Computed values

3C-SiC (space group F-43m, #216), manganese-for-carbon substitution, +1 charge state with 2 unpaired spins, manganese displaced to an interstitial-like position next to its vacated site, excluding scattering by free carriers by HSE06 (partly with r²SCAN force constants) + T-matrix and Boltzmann transport (remark: the same calculation in r2SCAN missed its lab check on dopants that give free carriers; the defect's scattering is probably a little low; leaves out scattering by the defect's spin or reorientation; may not be converged in the phonon mesh; rough, as it's largely extrapolated to long waves; from a small supercell, whose images affect the defect strongly) -> phononic thermal conductivity at 300 K with 1 × 10²¹ defects per cubic centimetre 74.4 W m⁻¹ K⁻¹